Calculated properties

crystal & system & method & remark & Bader atomic charge q(Ir) in the electronic ground state [e] & final-state Bader charge of Ir, including the core-hole charge [e] \\
\hline
Ir(111)-(2×2) with 0.25 ML of O in fcc sites & surface Ir atom (bonded to 9 Ir, and to Cl of the adsorbate; 1.2 Å below the adsorbate-free surface's top heavy atom; one of 3 alike) beside reacted GeCl4 (split into ClGe (on Ir) and 3 × Cl (on Ir)), coverage 0.98 per nm² & r²SCAN on r²SCAN+rVV10 geometries & other products may be lower & 0.14 & -0.03 \\